Simulation summary

Q: What does HSE06 hybrid DFT give for Cu2HgSiS4 (space group I-42m)?
A: The theoretical energy band gap is 1.7 eV.